Task: estimate the r2SCAN+rVV10 result for monoclinic ScAl<sub>3</sub>N<sub>4</sub>(010) [wurtzite (11-20)] covered by cubic PdCu<sub>3</sub>(110) (remark: this method failed a lab check: work of separation).
Answer: work of separation 2.01 J/m²

Task: estimate the r2SCAN+rVV10 result for tetragonal CuAlS<sub>2</sub>(110) covered by cubic Ir(110) (remark: this method failed a lab check: work of separation).
Answer: work of separation 2.64 J/m²

Q: What does r2SCAN+rVV10 give for orthorhombic Mg<sub>2</sub>SiO<sub>4</sub>(100) covered by orthorhombic ScAlN<sub>2</sub>(100) [wurtzite (11-20)]?
A: The work of separation is 1.45 J/m², the shortest distance across is 2.04 Å and the interface dipole is 0.767 eV.

Q: What does r2SCAN+rVV10 give for orthorhombic Al<sub>2</sub>TiO<sub>5</sub>(010) covered by tetragonal Nb<sub>5</sub>Se<sub>4</sub>(100), fit 3 (remark: this method failed a lab check: work of separation)?
A: The work of separation is 0.641 J/m².